Simulation summary

| crystal | symmetry | case | functional | remark | result |
|---|---|---|---|---|---|
| orthorhombic Mg2PtPd3 | Cmmm | (010)-oriented surface, 6.1 Å film | r²SCAN | - | work function 4.43 eV |
| hexagonal Cr4ZnC2P | P-6m2 | - | MACE-MPA-0 (machine-learned potential) | - | lowest optical-branch frequency at the BZ center (negative for an imaginary mode) 86.82 cm⁻¹ |
| InGa4PN3Sb | Cm | - | r²SCAN | - | crystallographic density D_x 5.893 g/cm³; average nearest-neighbor distance 2.096 angstrom; lattice constant a 12.10 angstrom; lattice constant b 3.549 angstrom; c lattice constant 8.957 angstrom; conventional unit cell angle β 120.4 degrees |
| stannite Cu2CdGeTe4 | - | Zn on the Cu site (ZnCu), 1 in 8 | SOGGA | - | substitution energy E_sub -0.10 eV |
| tetragonal TaV2W3 | P4/mmm | - | BEEF-vdW | - | DOS near E_F (about ±0.4 eV) 0.839 states/eV per atom |
| hexagonal CaRh3Ge2 | P6/mmm | - | GGA-PBEsol | - | cell volume per atom 16.8 Å³ per atom |
| hexagonal ZrAuGa | P-6m2 | (11-20)-oriented surface, 6.5 Å film | GGA-PBEsol | - | surface energy σ 1.83 J/m^2 |
| tetragonal Y2MnIr4Si3 | P-4m2 | neutral Ir-site vacancy (VIr) (site 1 of 3), 30-atom cell, from the pure elements | PET-OMat-S (machine-learned potential) | not the ground state | formation energy 2.62 eV |
| trigonal Hf3V2Se9Te | P3m1 | neutral Te antisite on the vanadium site (Te_V) (next to 3 Se and 3 Te), 45-atom cell | r2SCAN+D3(BJ) | - | DOS near E_F (about ±0.4 eV) 0.324 states/eV per atom; spin polarisation in the vicinity of the Fermi level 62.15 %; total spin magnetic moment of the cell 5.649 μ_B; largest single-site spin moment (m_max) 1.708 μ_B |
| tetragonal K2LaReN4 | I-4 | (100)-oriented surface, 15.2 Å film | optPBE-vdW | doubtful: it includes the strain energy of another functional's geometry | surface energy σ 0.40 J/m^2 |
| trigonal GaAlSeS | P-3m1 | - | r2SCAN+D3(BJ) | - | harmonic mean of the directional hole effective masses 0.498 mₑ |
| hexagonal Ag2PdSn | P-6m2 | (11-20)-oriented surface, 9.0 Å film | HSE | - | work function 4.22 eV |
| cubic Sr2ZrMnO6 | Fm-3m | S on the O site (SO), 1 in 24 | r2SCAN+rVV10 | not the ground state | total spin magnetic moment of the cell 12 μ_B; largest single-site spin moment (m_max) 2.590 μ_B |
| orthorhombic Rb2PdO2 | Immm | (010)-oriented surface, 12.3 Å film | LDA | - | calculated E_gap 0.59 eV |
| bcc iron | Im-3m | (110)-oriented surface, 7.9 Å film | r²SCAN | - | DOS near E_F (about ±0.2 eV) 1.016 states/eV per atom; spin polarisation in the vicinity of the Fermi level -73.22 %; largest single-site spin moment (m_max) 2.942 μ_B; orbital moment m_orb of the most strongly magnetic element 0.040 μ_B |
| monoclinic TaAu5 | C2/m | (110)-oriented surface, 11.1 Å film | r²SCAN | - | work function 4.97 eV |
| trigonal BaSn2Te3 | P-3m1 | (11-20)-oriented surface, 9.2 Å film | mBEEF | - | calculated smallest valence-to-conduction band gap at the same k-point 1.490 eV |
| rhombohedral BaMgAuZn | R3m | - | LDA | doubtful: it includes the strain energy of another functional's geometry | heat of formation -0.42 eV per atom |
| monoclinic CoMnS3 | P21/m | (100)-oriented surface, 11.3 Å film | HISS | - | DOS near E_F (about ±0.2 eV) 0.126 states/eV per atom; spin polarisation in the vicinity of the Fermi level 100 %; largest single-site spin moment (m_max) 3.680 μ_B |
| monoclinic mercury(II) oxide (HgO) | C2/c | neutral O-site vacancy (VO), 36-atom cell, Hg-rich | PET-MAD-S 1.6 (machine-learned potential) | doubtful: it includes the strain energy of another functional's geometry | formation energy 0.45 eV |
| VSCl | C2/m | - | PBEsol+SOC | - | DOS near E_F (about ±0.2 eV) 0.663 states/eV per atom |
| monoclinic Ti2V2C3 | C2/m | (001)-oriented surface, 9.9 Å film | r²SCAN | - | calculated E_gap 0.00 eV |
| MgAg3 | - | thin film exposing the (0001) face, about 7 Å thick | WC | - | work function 4.33 eV |
| tetragonal NbNi2Al | P4/mmm | Au on the Ni site (AuNi), 25% Au | r²SCAN | - | DOS near E_F (about ±0.4 eV) 0.706 states/eV per atom |
| trigonal Sc6PtSn2 | P31m | neutral Sc-site vacancy (VSc) (14-fold site), 27-atom cell, from the pure elements | GGA-PBEsol | - | formation energy 2.16 eV |
| tetragonal Ge2C | I-4m2 | (100)-oriented surface, 5.2 Å film | r²SCAN | - | surface energy σ 1.45 J/m^2 |
| MnCoGe | P63/mmc | (10-10) surface, 13.9 Å film | HISS | - | calculated E_gap 0.00 eV |
| monoclinic CrRu5 | Cm | (010)-oriented surface, 6.7 Å film | r²SCAN | doubtful | net magnetization 0.00 μ_B/atom |
| hexagonal UIrSn | P-62m | Fe on the Ir site (FeIr) (next to 6 Sn and 3 U), 16.7% Fe | r²SCAN | doubtful | DOS near E_F (about ±0.4 eV) 0.861 states/eV per atom; spin polarisation in the vicinity of the Fermi level 66.94 %; largest single-site spin moment (m_max) 2.225 μ_B |
| trigonal Au4AgCu2Sn5 | P3m1 | Ga on the Au site (GaAu) (site 2 of 4), 1 in 12 | GGA-PBEsol | - | DOS near E_F (about ±0.4 eV) 0.383 states/eV per atom |
| tetragonal Zr4NbN4 | I4/m | - | GGA-PBEsol | - | incompressibility 240 GPa |
| YMnAu4 | - | thin film exposing the (110) face, about 8 Å thick, with Pd for the outermost Au | HSE | - | DOS near E_F (about ±0.2 eV) 0.348 states/eV per atom; spin polarisation in the vicinity of the Fermi level -14.14 %; largest single-site spin moment (m_max) 4.562 μ_B |